Calculated properties

r2SCAN+rVV10 predicts that monoclinic AuCuGeSe3 (space group No. 14) has a formation energy of -0.20 eV/atom. r2SCAN+rVV10 predicts that MoSn3As6 (space group P21) has a formation energy of -0.08 eV/atom. r2SCAN+rVV10 gives triclinic Sb2SiTe5 (space group No. 1) a formation energy of -0.06 eV/atom. DFT-r2SCAN gives monoclinic Mo2SiO6 (space group No. 4) a formation energy of -2.38 eV/atom. r2SCAN+rVV10 predicts that hexagonal VCr2Te3 (space group No. 193) has a formation energy of -0.43 eV/atom. Measurements on ZnGeAs2 (I-42d) find a formation enthalpy of -73.2 kJ/mol. r2SCAN+rVV10 gives chalcopyrite ZnGeAs2 a formation energy of -0.21 eV/atom. r2SCAN+rVV10 gives orthorhombic MgAgLaSe3 (space group No. 59) a formation energy of -1.44 eV/atom. DFT-r2SCAN gives hexagonal Re6WC3N (space group No. 186) a formation energy of -0.09 eV/atom. DFT-r2SCAN predicts that Sc2InN2 (space group Pmmn) has a formation energy of -1.71 eV/atom. DFT-r2SCAN predicts that tetragonal Ni4Nb4TaP4 (space group No. 87) has a formation energy of -0.92 eV/atom. r2SCAN+U predicts that orthorhombic PdNiF4 (space group No. 31) has a formation energy of -1.85 eV/atom. DFT-r2SCAN predicts that triclinic Mo5Si2 (space group No. 2) has a formation energy of -0.29 eV/atom. DFT-r2SCAN predicts that monoclinic ZrPdCa2O6 (space group No. 14) has a formation energy of -2.62 eV/atom. DFT-r2SCAN gives monoclinic CuSrLiO2 (space group No. 15) a formation energy of -1.90 eV/atom. DFT-r2SCAN predicts that triclinic Cu3RuSi3 (space group No. 1) has a formation energy of -0.13 eV/atom. r2SCAN+rVV10 gives monoclinic HfAu2S3 (space group No. 12) a formation energy of -0.90 eV/atom.